DFT results

* MnVCo₆Ga₄ [C2/m]: GGA-PBEsol formation energy referenced to the Cmmm phases of MnCo₃Ga₂ and VCo₃Ga₂ -14.48 meV per atom, isotropic Poisson ratio (VRH) 0.322, isotropic aggregate V_P 5.976 km/s, transverse acoustic velocity v_T in polycrystalline form 3.062 km/s, θ_D from elastic constants 453.4 K